Compound, Space group, Case, Method, Remark, Result
hexagonal KCuTe, #187, "neutral K self-interstitial (K_i), 24-atom host supercell", DFT (LDA), -, computed widest gap near the Fermi level 0.255 eV; computed gap between filled and empty levels 0.000 eV
orthorhombic SrO3 (100) surface, #41, 14.7 Å slab, DFT (r2SCAN), -, surface energy 0.55 J/m2
monoclinic Ta2NbMoCo12, #5, -, DFT (r2SCAN), -, density of states within about 0.4 eV of the Fermi level 0.844 states/eV per atom
NaCd2InS4, I-42m, "neutral Na-on-In antisite, 32-atom cell", TASK, -, net spin moment of the cell 1.927 μB; largest spin moment on one atom 0.220 μB
monoclinic WAlO4, #12, "W-site Hf (Hf_W), 1 out of 8", hybrid DFT (HSE06), -, computed widest gap near the Fermi level 2.242 eV; computed gap between filled and empty levels 2.242 eV
tetragonal TiNbAu (001) surface, #129, 9.2 Å slab, r²SCAN+SOC, doubtful: it includes the strain energy of another functional's geometry, surface energy 1.59 J/m2
tetragonal Mg2Rh2Al (100) surface, #127, 12.6 Å slab, hybrid DFT (HSE06), -, density of states within about 0.2 eV of the Fermi level 0.284 states/eV per atom
monoclinic NbMo3S3Se5, #8, "Se-site Br (Br_Se) (site 3 of 5), 1 out of 10", HSE06+D3(BJ), -, substitution energy 0.47 eV
tetragonal ordered Ba0.5Sr0.125Ca0.375, #123, "neutral Sr self-interstitial (Sr_i), 32-atom host supercell", DFT (r2SCAN), -, density of states within about 0.4 eV of the Fermi level 1.457 states/eV per atom
tetragonal LiBaBi (100) surface, #129, 10.0 Å slab, WC, -, ionization energy 2.56 eV
cubic Rb3RhH6 (110) surface, #225, 6.1 Å slab, PET-OMat-S+D3(BJ) (machine-learned potential), -, surface energy 0.38 J/m2
V3Ru4Zn, R-3m, -, DFT (PBEsol), without LO-TO splitting, top optical phonon 264 cm-1
monoclinic ordered MoS0.5SeTe0.5, #8, "2D sheet, 4 ML", DFT (LDA), doubtful, electron affinity 4.32 eV
monoclinic Ca6ZnAl, #12, "neutral Ca-site vacancy (V_Ca) (13-fold site), vs. pure elements, 32 atoms/cell", DFT (PBEsol), -, defect formation energy 1.83 eV
orthorhombic ordered Al0.5In0.5S, #31, -, DFT (PBEsol), -, volume 21.6 Å³/atom
Fe2CoPd3, P4/mmm, "(101) surface, 10.3 Å film", vdW-DF-cx, -, net moment 1.51 μB/atom
trigonal Mg2VI6, #162, "2D sheet, 2 ML", HSE06+D3, -, electron affinity 2.50 eV
MoWRh4, P-1, -, DFT (PBEsol), -, density of states within about 0.4 eV of the Fermi level 0.744 states/eV per atom; shear modulus (Hill average) 159.9 GPa; Young's modulus (Hill average) 409.4 GPa; highest zone-centre vibration of the computed cell 268.0 cm⁻¹; energy of mixing from MoRh2 and WRh2 in the Cmcm structure -0.471 meV/atom; Poisson's ratio (Hill average) 0.280
orthorhombic Pt4In7Fe, #71, dopants close together, PBEsol+DMFT, -, largest lasting moment of a d shell in the paramagnet 2.781 μB; largest instantaneous moment of a d shell 2.916 μB
tetragonal MnCo4Ga5 (110) surface, #123, 5.9 Å slab, DFT (PBEsol), -, work function 4.81 eV
tetragonal Cu3SbTe4 (100) surface, #121, 6.0 Å slab, DFT (LDA), -, density of states within about 0.2 eV of the Fermi level 0.533 states/eV per atom
tetragonal BaLa3 (110) surface, #123, 10.5 Å slab, hybrid DFT (HSE06), doubtful: it includes the strain energy of another functional's geometry, surface energy 0.54 J/m2
trigonal Zr2TiNb3N6, #156, "N-site S (S_N) (site 3 of 6), 1 out of 24", hybrid DFT (HSE06), -, density of states within about 0.4 eV of the Fermi level 0.279 states/eV per atom
cubic HfFe5, #216, "Fe-site Ni (Ni_Fe) (16-fold site), 1 out of 20", DFT (r2SCAN), -, density of states within about 0.4 eV of the Fermi level 0.555 states/eV per atom; spin polarisation near the Fermi level -41.20 %; net spin moment of the cell 44.8 μB; largest spin moment on one atom 3.050 μB